Crystal	Theory	Result
insertion of BF into the H3C–SiH2F bond	CCSD(T) (PySCF, jul-cc-pV(D+d)Z)	ΔE of reaction -168.48 kJ/mol; ET − ES of the attacking species 336.77 kJ/mol
insertion of P(OH) into the H3Si–OH bond	OrbMol (a learned potential, on PBE0 structures)	ΔE of reaction -175.40 kJ/mol